We ran r²SCAN on monoclinic KBaAu2H6 (C2/c) and found that its imaginary part of the dielectric constant due to interband transitions at 3 eV is 5.7 and its imaginary part of the dielectric constant due to interband transitions at 5 eV is 3.7.
When orthorhombic Ag3Ga5 (Pmm2) is calculated with r²SCAN, the imaginary part of the dielectric constant due to interband transitions at 0.5 eV is 219, the imaginary part of the dielectric constant due to interband transitions at 0.75 eV is 111, the imaginary part of the dielectric constant due to interband transitions at 1 eV is 65, the imaginary part of the dielectric constant due to interband transitions at 1.25 eV is 49, the imaginary part of the dielectric constant due to interband transitions at 1.5 eV is 38 and the imaginary part of the dielectric constant due to interband transitions at 2 eV is 17.
When orthorhombic Zr2RhAs (Amm2) is calculated with r²SCAN, the imaginary part of the dielectric constant due to interband transitions at 3 eV is 16 and the imaginary part of the dielectric constant due to interband transitions at 5 eV is 10.
We ran r2SCAN+rVV10 on monoclinic Y4InTe2Se (P2/m) and found that its imaginary part of the dielectric constant due to interband transitions at 0.5 eV is 15, its imaginary part of the dielectric constant due to interband transitions at 0.75 eV is 18, its imaginary part of the dielectric constant due to interband transitions at 1 eV is 17, its imaginary part of the dielectric constant due to interband transitions at 1.25 eV is 14, its imaginary part of the dielectric constant due to interband transitions at 1.5 eV is 12 and its imaginary part of the dielectric constant due to interband transitions at 2 eV is 9.0.
When tetragonal Ta5NbIr2 (P-4m2) is calculated with r²SCAN, the imaginary part of the dielectric constant due to interband transitions at 0.5 eV is 86, the imaginary part of the dielectric constant due to interband transitions at 0.75 eV is 64, the imaginary part of the dielectric constant due to interband transitions at 1 eV is 56, the imaginary part of the dielectric constant due to interband transitions at 1.25 eV is 39, the imaginary part of the dielectric constant due to interband transitions at 1.5 eV is 39 and the imaginary part of the dielectric constant due to interband transitions at 2 eV is 37.
We ran r²SCAN on Ca2Pd6BiSb (C2/m) and found that its imaginary part of the dielectric constant due to interband transitions at 3 eV is 10 and its imaginary part of the dielectric constant due to interband transitions at 5 eV is 4.9.
When rhombohedral La8Ge3SbTe4 (R-3m) is calculated with r2SCAN+rVV10, the imaginary part of the dielectric constant due to interband transitions at 3 eV is 8.7 and the imaginary part of the dielectric constant due to interband transitions at 5 eV is 9.6.
We ran r²SCAN on tetragonal Y4CO2N (I4/mmm) and found that its imaginary part of the dielectric constant due to interband transitions at 0.5 eV is 4.3, its imaginary part of the dielectric constant due to interband transitions at 0.75 eV is 4.0, its imaginary part of the dielectric constant due to interband transitions at 1 eV is 5.0, its imaginary part of the dielectric constant due to interband transitions at 1.25 eV is 3.8, its imaginary part of the dielectric constant due to interband transitions at 1.5 eV is 3.4 and its imaginary part of the dielectric constant due to interband transitions at 2 eV is 5.2.
When tetragonal Ti2CrCoIr2Ga2 (P-4m2) is calculated with r²SCAN, the imaginary part of the dielectric constant due to interband transitions at 3 eV is 27 and the imaginary part of the dielectric constant due to interband transitions at 5 eV is 13.
We ran r²SCAN on ScPt2Ge (P63/mmc) and found that its imaginary part of the dielectric constant due to interband transitions at 0.5 eV is 44, its imaginary part of the dielectric constant due to interband transitions at 0.75 eV is 19, its imaginary part of the dielectric constant due to interband transitions at 1 eV is 8.9, its imaginary part of the dielectric constant due to interband transitions at 1.25 eV is 28, its imaginary part of the dielectric constant due to interband transitions at 1.5 eV is 24 and its imaginary part of the dielectric constant due to interband transitions at 2 eV is 12.
We ran r²SCAN on tetragonal Ru5AlSi4 (P4/mmm) and found that its imaginary part of the dielectric constant due to interband transitions at 0.5 eV is 33, its imaginary part of the dielectric constant due to interband transitions at 0.75 eV is 10, its imaginary part of the dielectric constant due to interband transitions at 1 eV is 5.7, its imaginary part of the dielectric constant due to interband transitions at 1.25 eV is 7.7, its imaginary part of the dielectric constant due to interband transitions at 1.5 eV is 7.1 and its imaginary part of the dielectric constant due to interband transitions at 2 eV is 8.6.
We ran r²SCAN on tetragonal BaSr2CaAu (P4/mmm) and found that its imaginary part of the dielectric constant due to interband transitions at 0.5 eV is 44, its imaginary part of the dielectric constant due to interband transitions at 0.75 eV is 43, its imaginary part of the dielectric constant due to interband transitions at 1 eV is 25, its imaginary part of the dielectric constant due to interband transitions at 1.25 eV is 16, its imaginary part of the dielectric constant due to interband transitions at 1.5 eV is 12 and its imaginary part of the dielectric constant due to interband transitions at 2 eV is 8.8.
We ran r²SCAN on tetragonal PaCo2Ni (P4/mmm) and found that its imaginary part of the dielectric constant due to interband transitions at 3 eV is 32 and its imaginary part of the dielectric constant due to interband transitions at 5 eV is 13.
We ran r²SCAN on orthorhombic ZrTa2Si (Cmcm) and found that its imaginary part of the dielectric constant due to interband transitions at 3 eV is 14 and its imaginary part of the dielectric constant due to interband transitions at 5 eV is 11.
When tetragonal Y2TiIr4Ga3 (P-4m2) is calculated with r²SCAN, the imaginary part of the dielectric constant due to interband transitions at 3 eV is 15 and the imaginary part of the dielectric constant due to interband transitions at 5 eV is 8.3.
When monoclinic Sc5GeSe5 (C2/m) is calculated with r²SCAN, the imaginary part of the dielectric constant due to interband transitions at 0.5 eV is 3.0, the imaginary part of the dielectric constant due to interband transitions at 0.75 eV is 3.8, the imaginary part of the dielectric constant due to interband transitions at 1 eV is 2.1, the imaginary part of the dielectric constant due to interband transitions at 1.25 eV is 3.6, the imaginary part of the dielectric constant due to interband transitions at 1.5 eV is 6.2 and the imaginary part of the dielectric constant due to interband transitions at 2 eV is 7.1.
When tetragonal Pd6Ga2Al (P42/mnm) is calculated with r²SCAN, the imaginary part of the dielectric constant due to interband transitions at 3 eV is 9.0 and the imaginary part of the dielectric constant due to interband transitions at 5 eV is 5.7.
When hexagonal Sc3Ga4Ge2 (P-62m) is calculated with r²SCAN, the imaginary part of the dielectric constant due to interband transitions at 0.5 eV is 37, the imaginary part of the dielectric constant due to interband transitions at 0.75 eV is 46, the imaginary part of the dielectric constant due to interband transitions at 1 eV is 48, the imaginary part of the dielectric constant due to interband transitions at 1.25 eV is 44, the imaginary part of the dielectric constant due to interband transitions at 1.5 eV is 44 and the imaginary part of the dielectric constant due to interband transitions at 2 eV is 25.
When cubic SrAg4Au (F-43m) is calculated with r²SCAN, the imaginary part of the dielectric constant due to interband transitions at 0.5 eV is 53, the imaginary part of the dielectric constant due to interband transitions at 0.75 eV is 41, the imaginary part of the dielectric constant due to interband transitions at 1 eV is 34, the imaginary part of the dielectric constant due to interband transitions at 1.25 eV is 30, the imaginary part of the dielectric constant due to interband transitions at 1.5 eV is 20 and the imaginary part of the dielectric constant due to interband transitions at 2 eV is 11.
When orthorhombic Sc5Ni2Al4 (Pbam) is calculated with r²SCAN, the imaginary part of the dielectric constant due to interband transitions at 3 eV is 14 and the imaginary part of the dielectric constant due to interband transitions at 5 eV is 7.7.
We ran r²SCAN on tetragonal LaSc3Ag4 (P4/mmm) and found that its imaginary part of the dielectric constant due to interband transitions at 0.5 eV is 80, its imaginary part of the dielectric constant due to interband transitions at 0.75 eV is 43, its imaginary part of the dielectric constant due to interband transitions at 1 eV is 22, its imaginary part of the dielectric constant due to interband transitions at 1.25 eV is 15, its imaginary part of the dielectric constant due to interband transitions at 1.5 eV is 13 and its imaginary part of the dielectric constant due to interband transitions at 2 eV is 8.4.
We ran r²SCAN on orthorhombic TiNiSi (Pnma) and found that its imaginary part of the dielectric constant due to interband transitions at 0.5 eV is 37, its imaginary part of the dielectric constant due to interband transitions at 0.75 eV is 49, its imaginary part of the dielectric constant due to interband transitions at 1 eV is 44, its imaginary part of the dielectric constant due to interband transitions at 1.25 eV is 36, its imaginary part of the dielectric constant due to interband transitions at 1.5 eV is 32 and its imaginary part of the dielectric constant due to interband transitions at 2 eV is 24.
We ran r²SCAN on orthorhombic Mg4Sn3 (Immm) and found that its imaginary part of the dielectric constant due to interband transitions at 0.5 eV is 101, its imaginary part of the dielectric constant due to interband transitions at 0.75 eV is 61, its imaginary part of the dielectric constant due to interband transitions at 1 eV is 30, its imaginary part of the dielectric constant due to interband transitions at 1.25 eV is 20, its imaginary part of the dielectric constant due to interband transitions at 1.5 eV is 16 and its imaginary part of the dielectric constant due to interband transitions at 2 eV is 28.
We ran r²SCAN on Ti3SnC2 MAX phase (P63/mmc) and found that its imaginary part of the dielectric constant due to interband transitions at 0.5 eV is 43, its imaginary part of the dielectric constant due to interband transitions at 0.75 eV is 28, its imaginary part of the dielectric constant due to interband transitions at 1 eV is 29, its imaginary part of the dielectric constant due to interband transitions at 1.25 eV is 32, its imaginary part of the dielectric constant due to interband transitions at 1.5 eV is 22 and its imaginary part of the dielectric constant due to interband transitions at 2 eV is 17.
We ran r²SCAN on rhombohedral La3Ni7B2 (R-3m) and found that its imaginary part of the dielectric constant due to interband transitions at 3 eV is 15 and its imaginary part of the dielectric constant due to interband transitions at 5 eV is 9.5.
We ran r²SCAN on Sr3MgGa2 (P4/mmm) and found that its imaginary part of the dielectric constant due to interband transitions at 0.5 eV is 47, its imaginary part of the dielectric constant due to interband transitions at 0.75 eV is 51, its imaginary part of the dielectric constant due to interband transitions at 1 eV is 30, its imaginary part of the dielectric constant due to interband transitions at 1.25 eV is 17, its imaginary part of the dielectric constant due to interband transitions at 1.5 eV is 15 and its imaginary part of the dielectric constant due to interband transitions at 2 eV is 11.
We ran r²SCAN on tetragonal Ta2RuPd (P4/mmm) and found that its imaginary part of the dielectric constant due to interband transitions at 3 eV is 17 and its imaginary part of the dielectric constant due to interband transitions at 5 eV is 14.
We ran r²SCAN on cubic Mn3AlC (Pm-3m) and found that its imaginary part of the dielectric constant due to interband transitions at 3 eV is 13 and its imaginary part of the dielectric constant due to interband transitions at 5 eV is 9.3.
We ran r²SCAN on TiTaP (Pnma) and found that its imaginary part of the dielectric constant due to interband transitions at 3 eV is 15 and its imaginary part of the dielectric constant due to interband transitions at 5 eV is 9.3.
We ran r²SCAN on tetragonal Ru2GeSi (P4/mmm) and found that its imaginary part of the dielectric constant due to interband transitions at 0.5 eV is 28, its imaginary part of the dielectric constant due to interband transitions at 0.75 eV is 12, its imaginary part of the dielectric constant due to interband transitions at 1 eV is 8.8, its imaginary part of the dielectric constant due to interband transitions at 1.25 eV is 11, its imaginary part of the dielectric constant due to interband transitions at 1.5 eV is 15 and its imaginary part of the dielectric constant due to interband transitions at 2 eV is 14.
We ran r²SCAN on rhombohedral Y3Zr3NbN8 (R-3m) and found that its imaginary part of the dielectric constant due to interband transitions at 0.5 eV is 8.5, its imaginary part of the dielectric constant due to interband transitions at 0.75 eV is 3.0, its imaginary part of the dielectric constant due to interband transitions at 1 eV is 4.6, its imaginary part of the dielectric constant due to interband transitions at 1.25 eV is 3.0, its imaginary part of the dielectric constant due to interband transitions at 1.5 eV is 1.4 and its imaginary part of the dielectric constant due to interband transitions at 2 eV is 0.64.
When cubic Tb2MnGa6 (Fm-3m) is calculated with r²SCAN, the imaginary part of the dielectric constant due to interband transitions at 3 eV is 20 and the imaginary part of the dielectric constant due to interband transitions at 5 eV is 9.6.